* As1 Cu4 La4 P3 (Imm2): BEEF-vdW (remark: doubtful: it includes the strain energy of another functional's geometry) energy of mixing from LaCuP and LaCuAs in the P63/mmc structure 2.928 meV/atom